First-principles data

According to r2SCAN+rVV10, the band of the Si-H stretch of SiH bonded to three Si (4 modes per cell) at the reacting site after the step SiHCl3(g) → SiCl3* + H* (at two bonded surface atoms (bare Si and bare Si)) on Si(110) surface with all other sites capped by H (cell area 1.3 nm²) (remark: the product may have lower forms) has a harmonic vibrational frequency of the band's lowest mode of 2161 cm⁻¹ and a position of the band's highest-lying mode in the harmonic approximation of 2184 cm⁻¹.

According to r2SCAN+rVV10, the band of the antisymmetric deformation of CH3 bonded to O (6 modes per cell) at the reacting site after the step N-H* + Hf(OMe)4 → N-Hf(OMe)3* + MeOH on β-Si3N4(0001) with 6.0 NH2 and 6.0 NH per nm² (1.5 nm² cell) (remark: such values missed their lab check in r2SCAN+rVV10; the product may have lower forms) has a harmonic vibrational frequency of the band's lowest mode of 1474 cm⁻¹ and a position of the band's highest-lying mode in the harmonic approximation of 1495 cm⁻¹.

According to r2SCAN+rVV10, the band of the O-H stretch of hydrogen-bonded OH bonded to Si (the higher in wavenumber of 2 such; 7 modes per cell) on α-quartz SiO2(0001) with 9.7 geminal silanols per nm² (cell area 1.4 nm²) (remark: such values missed their lab check in r2SCAN+rVV10) has a harmonic vibrational frequency of the band's lowest mode of 3563 cm⁻¹ and a position of the band's highest-lying mode in the harmonic approximation of 3583 cm⁻¹.

According to r2SCAN+rVV10, the band of the O-H stretch of OH bonded to Ge (2 modes per cell) at the reacting site before the step O-H* + Hf(NMe2)4 → O-Hf(NMe2)3* + HNMe2 on (2×1)-reconstructed Ge(100) surface with each dimer capped by one OH and one H and all OH on the same side of the row (cell area 1.3 nm²) has a harmonic vibrational frequency of the band's lowest mode of 3755 cm⁻¹ and a position of the band's highest-lying mode in the harmonic approximation of 3762 cm⁻¹.

At the r2SCAN+rVV10 level, the band of the antisymmetric deformation of CH3 bonded to Si (6 modes per cell) at the reacting site after the step SiMe3(NMe2) → SiMe3* + NMe2* on bare m-HfO$_{2}$($\bar{1}$11) (cell area 1.3 nm²) (remark: such values missed their lab check in r2SCAN+rVV10; the product may have lower forms) shows a harmonic vibrational frequency of the band's lowest mode of 1426 cm⁻¹, a position of the band's highest-lying mode in the harmonic approximation of 1452 cm⁻¹, a harmonic vibrational frequency for an electric field normal to the surface of 1447 cm⁻¹ and an IR frequency in the harmonic approximation, with the E-field along the surface of 1435 cm⁻¹.

At the r2SCAN+rVV10 level, the band of the wag of NH2 bonded to Al (mixed with the torsion of NH2 bonded to Al; 5 modes per cell) at the reacting site before the step N-H* + MoO2Cl2 → N-MoO2Cl* + HCl on AlN(10-10), with one NH2 on each top Al and one H on each top N (0.9 nm² cell) (remark: less sure, as it couples to atoms that were held) shows a harmonic vibrational frequency of the band's lowest mode of 604 cm⁻¹ and a position of the band's highest-lying mode in the harmonic approximation of 635 cm⁻¹.